Calculated properties

Crystal; Space group; Case; Method; Result
InGaSTe; Pm; biaxially strained by +2.4% in the (001) plane, cell otherwise fixed; PBE; "strain energy 5.083 meV per atom; average in-plane normal stress (+ tensile, − compressive) 1.195 GPa"
AgScSe2; I41/amd; -2% uniaxial strain along [110]; MACE-MPA-0 (machine-learned potential); "strain energy 1.414 meV per atom; σ_uniaxial (tensile > 0) -0.982 GPa"
21R-SiC; -; +1.5% uniaxial strain parallel to [0001]; Tersoff (force field); "strain energy 3.855 meV per atom; σ_uniaxial (tensile > 0) 8.104 GPa"
Ta2VC3; I4/mmm; biaxially strained by -0.75% in the (001) plane; PET-OMat-S (machine-learned potential); "strain energy 2.705 meV per atom; average in-plane normal stress (+ tensile, − compressive) -5.525 GPa"
Mg6O5S; P2/m; -0.75% uniaxial strain parallel to [010]; PBEsol; "strain energy 0.519 meV per atom; σ_uniaxial (tensile > 0) -1.836 GPa"
Co3C; Pnma; ε = -3.6% along [100], all other strain components zero; MACE-MPA-0 (machine-learned potential); "strain energy 14.62 meV per atom; σ_uniaxial (tensile > 0) -15.54 GPa"
Mn2CoNi; P2/m; -2.4% biaxial strain in the (001) plane; MEAM (force field); "strain energy 13.93 meV per atom; average in-plane normal stress (+ tensile, − compressive) -8.495 GPa"
Pb3S2Se; I4/mmm; +1.5% uniaxial strain parallel to [001]; PBEsol; "strain energy 2.471 meV per atom; σ_uniaxial (tensile > 0) 1.917 GPa"
tetragonal SrHfO3; I4/mcm; biaxially strained by -2.4% in the (001) plane, cell otherwise fixed; PET-MAD-S 1.6+D3(BJ) (machine-learned potential); "strain energy 18.66 meV per atom; average in-plane normal stress (+ tensile, − compressive) -9.705 GPa"
orthorhombic tridymite (SiO2); C222_1; +4.5% uniaxial strain parallel to [010]; MACE-MPA-0 (machine-learned potential); "strain energy 6.731 meV per atom; σ_uniaxial (tensile > 0) 3.331 GPa"
Mg2ZnO3; P-3m1; +2% biaxial strain in the (0001) plane, other dimensions held; rigid-ion Morse (force field); "strain energy 8.464 meV per atom; average in-plane normal stress (+ tensile, − compressive) 5.717 GPa"
Tl2InGaSe4; I-42m; +1.5% uniaxial strain parallel to [001]; SevenNet-0 (machine-learned potential); "strain energy 1.080 meV per atom; σ_uniaxial (tensile > 0) 0.803 GPa"